DFT results

[r²SCAN+U] Ni3ZnO7 [R-3, No. 148]: electron density-of-states effective mass = 5.5 m_0, effective density of states at the conduction band edge at 300 K = 3.2e+20 per cm³, splitting between the lowest and second-lowest conduction bands = 0.01 eV, hole mass = 28 m_0, hole DOS mass mdh = 30 m_0, effective density of states at the valence band edge at 300 K = 4.1e+21 per cm³